Computed values

With r2SCAN, we obtain for an In atom (bonded to 5 O; 3.91 Å from the defect) at an O vacancy (charge +2; the missing O was bonded to 1 In, 1 Ga and 1 Zn; nearest metals Ga at 2.1 Å, Zn at 2.1 Å, In at 2.3 Å, In at 3.7 Å and In at 3.8 Å) in amorphous In-Ga-Zn oxide (In:Ga:Zn = 2:1:1) (remark: such values missed their lab check, which had only other elements; a learned potential made the glass) a quadrupole coupling constant C_Q of ¹¹⁵In of -273 MHz and an EFG asymmetry parameter η of 0.31.

With LAK on r²SCAN geometries, we obtain for an In atom (bonded to 5 O; 2.98 Å from the defect) at interstitial H (charge +1; as a hydroxyl; nearest metals Ga at 2.4 Å, Zn at 2.5 Å, Ga at 2.9 Å, In at 3.0 Å and In at 3.0 Å) in amorphous In-Ga-Zn oxide (In:Ga:Zn = 1:3:2) (remark: such values missed their lab check, which had only other elements; a learned potential made the glass) a quadrupole coupling constant C_Q of ¹¹⁵In of 222 MHz.

Calculations on an In atom (neighbours O at 2.08, 2.09, 2.12 and 2.50 Å; H at 1.92 Å; nearest metal Ga at 3.21 Å; 1.92 Å from the defect) at an O vacancy holding one H (charge +1; as H on metal; the missing O was bonded to 3 In; nearest metals In at 2.2 Å, In at 2.2 Å, In at 3.0 Å, Zn at 3.2 Å and In at 3.7 Å) in InGaZnO4 (amorphous, low density, 4.75 g/cm³) with HSE06 on r²SCAN geometries (remark: such values missed their lab check, which had only other elements; a learned potential made the glass) yield a quadrupole coupling constant C_Q of ¹¹⁵In of -198 MHz and an EFG asymmetry parameter η of 0.76.

Calculations on an In atom (bonded to 5 O and 1 H; to 6 O without the defect; 2.44 Å from the defect) at an O vacancy holding one H (charge +1; as H on metal; the missing O was bonded to 4 In; nearest metals In at 2.0 Å, In at 2.4 Å, In at 2.5 Å, In at 2.6 Å and In at 3.2 Å) in amorphous In-Ga oxide (In:Ga = 3:1) with r2SCAN (remark: such values missed their lab check, which had only other elements; a learned potential made the glass) yield a quadrupole coupling constant C_Q of ¹¹⁵In of 118 MHz and an EFG asymmetry parameter η of 0.80.

With HSE06 on r²SCAN geometries, we obtain for an In atom (neighbours O at 2.10, 2.21, 2.28, 2.37 and 2.45 Å; H at 1.84 Å; nearest metal In at 3.12 Å; 1.84 Å from the defect) at interstitial H (charge -1; as H on metal; nearest metals In at 1.8 Å, Zn at 1.9 Å, In at 2.5 Å, In at 2.8 Å and Zn at 2.8 Å) in amorphous oxide of In and Zn in the atomic ratio 1:1 (remark: such values missed their lab check, which had only other elements; a learned potential made the glass; usually not the lowest form at this charge; the sign means little, as η is near 1) a quadrupole coupling constant C_Q of ¹¹⁵In of -342 MHz and an EFG asymmetry parameter η of 0.97.

Calculations on an In atom (with a share of the trapped electrons; neighbours O at 2.18, 2.19, 2.20 and 2.30 Å; nearest metal In at 3.03 Å; 1.41 Å from the defect) at an O vacancy holding one H (charge -1; as H on metal; the missing O was bonded to 1 In, 1 Ga and 2 Zn; nearest metals In at 1.4 Å, In at 2.1 Å, In at 2.1 Å, Zn at 3.0 Å and Ga at 3.4 Å) in a-InGaZnO (In:Ga:Zn = 4:2:3) with LAK on r²SCAN geometries (remark: such values missed their lab check, which had only other elements; a learned potential made the glass; metals trap two of the electrons, and in HSE06 such forms are almost never as stable as charge +1; the sign means little, as η is near 1) yield a quadrupole coupling constant C_Q of ¹¹⁵In of -138 MHz and an EFG asymmetry parameter η of 0.79.

With r2SCAN, we obtain for an In atom (bonded to 5 O; 3.82 Å from the defect) at an O vacancy holding one H (charge +1; as H on metal; the missing O was bonded to 4 In; nearest metals In at 1.8 Å, In at 2.6 Å, In at 2.6 Å, In at 3.6 Å and In at 3.6 Å) in a-In2O3 (remark: such values missed their lab check, which had only other elements; a learned potential made the glass; includes a lasting rearrangement of the glass) a quadrupole coupling constant C_Q of ¹¹⁵In of 142 MHz and an EFG asymmetry parameter η of 0.75.

With r2SCAN, we obtain for an In atom (neighbours O at 2.11, 2.12, 2.14, 2.17 and 2.18 Å; nearest metal Zn at 3.13 Å; 3.02 Å from the defect) at interstitial H (charge +1; as a hydroxyl; nearest metals In at 2.5 Å, In at 2.7 Å, In at 2.7 Å, In at 2.7 Å and Zn at 2.7 Å) in a-InGaZnO (In:Ga:Zn = 2:2:1) (remark: such values missed their lab check, which had only other elements; a learned potential made the glass; includes a lasting rearrangement of the glass) a quadrupole coupling constant C_Q of ¹¹⁵In of 257 MHz and an EFG asymmetry parameter η of 0.57.

Calculations on an In atom (bonded to 5 O; to 6 O without the defect; 3.49 Å from the defect) at an O vacancy holding two H (charge 0; as two H on metals; the missing O was bonded to 1 In, 1 Ga and 2 Zn; nearest metals Zn at 1.9 Å, Ga at 1.9 Å, Zn at 2.2 Å, In at 2.8 Å and Ga at 3.4 Å) in a-InGaZnO (In:Ga:Zn = 3:1:2) with HSE06 on r²SCAN geometries (remark: such values missed their lab check, which had only other elements; a learned potential made the glass) yield a quadrupole coupling constant C_Q of ¹¹⁵In of 336 MHz.

Calculations on an In atom (bonded to 5 O; 2.56 Å from the defect) at interstitial H (charge +1; as a hydroxyl; nearest metals Zn at 2.3 Å, Ga at 2.5 Å, Zn at 2.5 Å, In at 2.6 Å and Zn at 2.9 Å) in a-InGaZnO (In:Ga:Zn = 1:1:4) with LAK on r²SCAN geometries (remark: such values missed their lab check, which had only other elements; a learned potential made the glass; includes a lasting rearrangement of the glass) yield a quadrupole coupling constant C_Q of ¹¹⁵In of 92 MHz.

Calculations on an In atom (with a share of the trapped electrons; neighbours O at 2.20, 2.21, 2.31, 2.34 and 2.39 Å; nearest metal Zn at 2.95 Å; 2.98 Å from the defect) at interstitial H (charge -1; as a hydroxyl; nearest metals Zn at 2.4 Å, Zn at 2.4 Å, Zn at 2.5 Å, Ga at 2.8 Å and In at 3.0 Å) in a-InGaZnO (In:Ga:Zn = 1:1:2) with HSE06 on r²SCAN geometries (remark: such values missed their lab check, which had only other elements; a learned potential made the glass; it may ionize in a larger cell; metals trap two of the electrons, and in HSE06 such forms are almost never as stable as charge +1; the sign means little, as η is near 1) yield a quadrupole coupling constant C_Q of ¹¹⁵In of -141 MHz and an EFG asymmetry parameter η of 0.88.

Calculations on an In atom (bonded to 5 O at 2.09 to 2.22 Å) in a-InGaZnO (In:Ga:Zn = 4:1:1) (melt-quench model no. 2, without defects) with r²SCAN with semicore states (remark: such values missed their lab check, which had only other elements; a learned potential made the glass) yield a quadrupole coupling constant C_Q of ¹¹⁵In of 308 MHz.